DFT results

With hybrid DFT (HSE06), we obtain for the V(Si)-Al(Si) associate in diamond cubic silicon in Fd-3m (charge 0, spin 1/2, about C2h symmetry, nucleus: Si with 3 Si at 2.36 to 2.40 Å and 1 Al at 2.77 Å, with the most spin, mean of 2 alike) (remark: sensitive to the k-mesh; the isotropic part lacks core polarization) a weakest principal silicon-29 hyperfine coupling of -144 MHz, a ²⁹Si A-tensor principal component of second-largest magnitude of -145 MHz and a ²⁹Si A-tensor eigenvalue of greatest magnitude of -207 MHz.